Calculated properties

PBE gives Ti2ReRu(110) surface (Fm-3m) (6.6 Å film) an average nearest-neighbor distance of 2.634 Å, a vertical distance between the film's topmost and bottommost nuclei of 4.306 Å and a shortest interatomic distance of 2.612 Å. PBEsol gives LiAg3Cl4(100) surface (C2/m) (19.1 Å film) a VBM depth below vacuum of 6.03 eV. GFN1-xTB (tight binding) predicts that a neutral carbon antisite on the silicon site in SiC (Cmmm) (28-atom cell) has a calculated E_LUMO − E_HOMO of 0.189 eV. LDA predicts that a 2D sheet of Nb4FeSe8 (C2/m) (1 layer) has a near-Fermi-level density of states (DOS, window half-width ≈ 0.2 eV) of 0.449 states/eV per atom.